r2SCAN meta-GGA gives BF4Li in Cc, #9 a shear modulus μ of 3 GPa and a Young's modulus E of 8 GPa. r2SCAN meta-GGA gives FeB-type SiTi a shear modulus μ of 106.2 GPa and a Young's modulus E of 259 GPa. Experimentally, SiTi (Pnma) has a Young's modulus of 214.84 GPa. DFT (PBE) predicts that LuCu2 in P6/mmm has a shear modulus μ of 27.3 GPa and a Young's modulus E of 74 GPa. r2SCAN meta-GGA gives Ni2Si2Ti in I4/mmm, #139 a shear modulus μ of 71 GPa and a Young's modulus E of 188 GPa. r2SCAN meta-GGA gives Li4Mo3O11 in C2, #5 a shear modulus μ of 8.5 GPa and a Young's modulus E of 22 GPa. r2SCAN meta-GGA predicts that LuRhSn in P-62m, #189 has a shear modulus μ of 47 GPa and a Young's modulus E of 124 GPa. r2SCAN meta-GGA predicts that GeMnOsV in F-43m, #216 has a shear modulus μ of 80 GPa and a Young's modulus E of 211 GPa. r2SCAN meta-GGA gives FeNa2P in P4/nmm, #129 a shear modulus μ of 18 GPa and a Young's modulus E of 43 GPa. r2SCAN meta-GGA predicts that LaSnSb4 in P21/m has a shear modulus μ of 20 GPa and a Young's modulus E of 52 GPa. r2SCAN meta-GGA predicts that LuPt2 in Fd-3m, #227 has a shear modulus μ of 80 GPa and a Young's modulus E of 211 GPa. r2SCAN meta-GGA predicts that elpasolite AgBiCl6Cs2 has a shear modulus μ of 10 GPa and a Young's modulus E of 28 GPa. r2SCAN meta-GGA gives PS3Y3 in Pm-3m, #221 a shear modulus μ of 54 GPa and a Young's modulus E of 133 GPa. r2SCAN meta-GGA predicts that Cs2PbHgF6 in Fm-3m has a shear modulus μ of 4 GPa and a Young's modulus E of 12 GPa. r2SCAN meta-GGA gives Ag3BiS3 in R3c, #161 a shear modulus μ of 10 GPa and a Young's modulus E of 27 GPa. r²SCAN+rVV10 gives AgAlEu2Sn2 in P3m1, #156 a shear modulus μ of 35 GPa and a Young's modulus E of 86 GPa. r²SCAN+rVV10 predicts that KLiTe in P4/nmm, #129 has a shear modulus μ of 13 GPa and a Young's modulus E of 33 GPa.